Computed values

AgGaGeSe₄ (I-4), +2.4% uniaxial deformation along [100] by r2SCAN meta-GGA => static dielectric constant 10.2